When Cd<sub>2</sub>Hg<sub>2</sub>Se<sub>3</sub>S (space group Pm) is calculated with DFT (PBEsol), the formation energy is -0.4 eV per atom. We ran r2SCAN meta-GGA on Sc4HfTaCo6 (space group I4/mmm) and found that its formation energy is -0.4 eV per atom.